DFT results

At the r2SCAN with semicore states level, a Zn atom (bonded to 3 O at 1.84 to 1.94 Å) in a-InGaZnO4 (cooling rate 270 K/ps) (pristine, quenched model 2) (remark: such values missed their lab check; a learned potential made the glass) shows a QCC C_Q for Zn-67 of 49.4 MHz.